Formula  Symmetry  Case  Method  Result
Sr$_3$Ir$_2$O$_9$  R$\bar{3}$  -  r²SCAN  cell volume per atom 13 Å^3/atom
ErPt$_4$In  F$\bar{4}$3m  -  r²SCAN  crystal elongation from the Wulff construction 1; flatness of the Wulff polyhedron 1; largest {hkl} Wulff area fraction 45 %; mean surface energy of the equilibrium morphology 1.36 J m-2; formation energy of a 5 nm nanoparticle -0.687 eV/atom; degree of sphericity of the equilibrium crystal habit 0.97
BiGe$_{16}$Te$_{15}$  R$\bar{3}$m  (0001) slab  r2SCAN+rVV10  surface energy σ 0.2 J m-2
LuPaZrO$_6$  C2/c  -  HSE06  cell volume per atom 12 Å^3/atom